DFT results

gaseous Mo(CO)4(NH3), name: amminetetracarbonylmolybdenum / PBE0-D3(BJ)//ωB97X-D3(BJ) (remark: not checked against measurements) / ionization energy without geometry relaxation: 7.64 eV / adiabatic IE: 7.42 eV / vertical EA: 0.96 eV / adiabatic electron affinity EA_ad: 1.14 eV / vertical detachment energy of the anion: 1.41 eV
gaseous SiF4(py), name: tetrafluoro(pyridine)silicon / PBE0-D3(BJ)//ωB97X-D3(BJ) (remark: not checked against measurements) / ionization energy without geometry relaxation: 10.60 eV / adiabatic ionization energy (cation is a weakly bound complex of fragments): 9.21 eV / vertical EA: 0.38 eV / adiabatic electron affinity EA_ad: 1.06 eV / vertical detachment energy of the anion: 1.83 eV
gaseous Zn(MeCp)2, name: bis(methylcyclopentadienyl)zinc / B2GP-PLYP-D3(BJ)//ωB97X-D3(BJ) (remark: not checked against measurements) / ionization energy without geometry relaxation: 7.46 eV / adiabatic IE: 7.15 eV / adiabatic electron affinity EA_ad (anion undergoes rearrangement): 0.45 eV / vertical detachment energy (VDE) of the structurally rearranged anion: 1.73 eV
gaseous MoCl4(OH), name: tetrachloro(hydroxo)molybdenum / r²SCAN-D4//ωB97X-D3(BJ) (remark: not checked against measurements) / ionization energy without geometry relaxation: 8.82 eV / adiabatic IE: 8.73 eV / vertical EA: 3.30 eV / adiabatic electron affinity EA_ad: 3.69 eV / vertical detachment energy of the anion: 3.82 eV